DFT results

r2SCAN meta-GGA gives a Ga atom (bonded to 4 O; 2.87 Å from the defect) at an O vacancy (charge +2; the missing O was bonded to 2 Ga; nearest metals Ga at 2.2 Å, Ga at 2.7 Å, Ga at 2.9 Å, In at 3.4 Å and In at 3.5 Å) in amorphous indium gallium oxide with an atomic In:Ga ratio of 1:2 (remark: not checked against measurements; a learned potential made the glass; without the cell's charged background, about 0.2 eV higher per unit of positive charge; with the core hole its sign may differ) an initial-state Ga 1s binding energy relative to the average for gallium in the defect-free film of 0.76 eV and an initial-state gallium 1s core-electron binding energy minus that of the same atom without the defect of 0.62 eV.
r²SCAN+rVV10 gives the band of the antisymmetric N-H stretch of hydrogen-bonded NH2 bonded to Si (2 modes per cell) at the reacting site before the step N-H* + SiMe3(NMe2) → N-SiMe3* + HNMe2 on β-phase Si3N4 (10-10) surface with areal densities of 4.5 NH2/nm² and 4.5 NH/nm² (1.3 nm² supercell) (remark: such values missed their lab check in r2SCAN+rVV10) a harmonic freq. (intensity-weighted avg.) of 3532 1/cm and a harmonic wavenumber ν̃ of the deuterated analogue (D instead of H) of 2598 1/cm.
LAK with a full core hole on r²SCAN geometries predicts that an O atom (neighbours Ga at 1.83 Å (which has 4 O), Ga at 1.88 Å (4 O), Ga at 2.14 Å (5 O)) in amorphous indium gallium oxide with an atomic In:Ga ratio of 1:5 (melt-quench model no. 2, without defects, 1 eV smearing, energy calibration from the experimental ZnO peak position) (remark: such values missed their lab check; a learned potential made the glass) has an O K-edge absorption onset at a cross section of 0.25 Mb of 532.36 eV, a normalized first moment of the O K-edge XAS spectrum over 528–548 eV of 538.51 eV, an oxygen K-edge absorption peak energy (1st of 2 peaks) of 535.0 eV and a position of the 2nd of 2 oxygen K-edge absorption peaks of 538.9 eV.
GGA-PBEsol gives an ordered alloy with Cl on 1 of 8 N sites in TiN (Fm-3m) (neutral Ti8N7Cl cell of symmetry Fm-3m) an average lattice parameter a referred to the host unit cell of 4.309 angstrom.